Computed values

PET-OMat-S (machine-learned potential) predicts that trigonal ordered Mg₀.₆₂₅Hg₀.₃₇₅S (No. 156) has an elastic tensor component C44 of 17.20 GPa, a Poisson's ratio (Voigt–Reuss–Hill average) of 0.348, a speed of sound (longitudinal, polycrystalline) of 4.306 km/s, a speed of sound (shear waves, polycrystal) of 2.076 km/s and a Debye temperature (elastic) of 239.2 K.
DFT-HSE06 gives orthorhombic La₂Co₄Bi₃As (lanthanum cobalt bismuth arsenide) (No. 38) (remark: doubtful: the cell isn't fully relaxed) a near-Fermi-level density of states (DOS, window half-width ≈ 0.2 eV) of 0.311 states/eV per atom, a spin polarization near the Fermi level of 10.20 % and a maximum atom-resolved spin moment of 1.829 μB.
DFT-r2SCAN gives tetragonal Pb₂CuAuO₄ (lead copper gold oxide) (No. 123) a computed band gap of 0.0 eV.
DFT-r2SCAN predicts that tetragonal Hf₂TiRh intermetallic (No. 123) (on the lattice of Hf2MnRh) has a softest optical mode frequency at q = 0 (negative if unstable) of 97.44 cm-1.
PET-MAD-S 1.6 (machine-learned potential) gives monoclinic Mg₃Zn₃S₂TeSe₃ (No. 8) a bulk modulus B0 of 54 GPa.
DFT-HSE06 predicts that HgZn2CdSSe3 (Cm) (+0.75% biaxial strain in the (001) plane) has a longest Zn–X distance (X = first-shell neighbor) of 2.493 Å and a lattice strain Δd/d0 of the (001) planes of -0.818 %.
DFT-r2SCAN gives Sc4As3S (Cmmm) a room-temperature resistivity of 17 μΩ·cm.
DFT-PBEsol gives tetragonal Ga₂SiSe (No. 122) (+1% biaxial strain in the (100) plane) a softest optical mode frequency at q = 0 (negative if unstable) of 67.39 cm-1.
rVV10 gives monoclinic MgV₂F₆ (magnesium vanadium fluoride) (No. 12) (remark: not the ground state) a V/N of 13 A^3/atom.
DFT-HSE06 gives hexagonal NbB₂ (niobium boride) (No. 194) a near-Fermi-level density of states (DOS, window half-width ≈ 0.4 eV) of 0.096 states/eV per atom.
MACE-MPA-0 (machine-learned potential) predicts that Sc4PdNi2Cu (R-3m) (remark: without LO-TO splitting) has an ω_max(Γ) of 206 cm-1.
DFT-PBEsol gives Ag2LaYSe4 (P2/m) (on the lattice of Na2LaYSe4) (remark: without LO-TO splitting) an ω_max(Γ) of 173 cm-1.
DFT (LDA) gives monoclinic Cd₃HgZn₂Te₃Se₃ (No. 8) a formation energy from the elements of -0.4 eV atom⁻¹.
DFT-HSE06 predicts that tetragonal BaPtIn₅ intermetallic (No. 123) has an elastic tensor component C44 of 29.95 GPa, a Poisson's ratio (Voigt–Reuss–Hill average) of 0.233, a speed of sound (longitudinal, polycrystalline) of 3.437 km/s, a speed of sound (shear waves, polycrystal) of 2.029 km/s and a Debye temperature (elastic) of 225.1 K.
DFT (LDA) gives orthorhombic MoWIrNi intermetallic (No. 69) (remark: doubtful: it includes the strain energy of another functional's geometry) a Mo₂IrNi–W₂IrNi mixing energy (Pmmm endmembers as reference) of -3.108 meV atom⁻¹.
DFT-r2SCAN gives WRh (Pmma) (-1.2% biaxial strain in the (010) plane) a near-Fermi-level density of states (DOS, window half-width ≈ 0.2 eV) of 0.683 states/eV per atom, a ⟨vF⟩ of 5.467 10⁵ m/s and an avg. in-plane stress (+ = tension) of -8.324 GPa.
OFR2 predicts that Zr5W (C2/m) (on the lattice of Ta5W) has a near-Fermi-level density of states (DOS, window half-width ≈ 0.2 eV) of 1.198 states/eV per atom.
DFT-r2SCAN predicts that monoclinic KAlSeS (No. 5) has a V/N of 32 A^3/atom.
DFT-HSE06 gives orthorhombic ordered InGaGeTe₁.₅Se₁.₅ (No. 38) (remark: doubtful: the cell and its end members may not have kept one structure) an InGeGaTe₃–InGeGaSe₃ mixing energy (I4mm endmembers as reference) of 13.08 meV atom⁻¹.
PBEsol+SOC gives monoclinic ordered Ta₀.₅Nb₀.₅Co₅ (No. 12) a near-Fermi-level density of states (DOS, window half-width ≈ 0.4 eV) of 1.130 states/eV per atom, a maximum atom-resolved spin moment of 1.321 μB and a magnitude of the largest atomic orbital magnetic moment of 0.063 μB.
DFT-PBEsol predicts that tetragonal FeNiAl₂ intermetallic (No. 123) has a softest optical mode frequency at q = 0 (negative if unstable) of 199.5 cm-1.
vdW-DF3-opt1 gives hexagonal MgScCu intermetallic (No. 189) a formation energy from the elements of -0.2 eV atom⁻¹.
DFT-r2SCAN gives tetragonal LiCuGa₂Se₄ (lithium copper gallium selenide) (No. 121) a formation energy from the elements of -0.8 eV atom⁻¹.
DFT (LDA) predicts that tetragonal VAu₂ intermetallic (No. 139) (remark: not the ground state) has a net magnetization of 0.5 μ_B/atom.